We ran r2SCAN with HSE06 band edges on a Ho substitutional on Ag in AgCuIn₂S₄ (I4̄2m, #121) (at the defect's most favorable μ limit) (remark: further charges may be stable) and found that its formation energy with Fermi level at valence band top (charge +2) is 0.46 eV, its formation energy with Fermi level at valence band top (charge +1) is 1.48 eV and its formation energy with Fermi level at valence band top (charge 0) is 2.55 eV.